According to r2SCAN+U+rVV10, Tl2MnCl4 (P21/m) has a formation enthalpy of -1.33 eV/atom.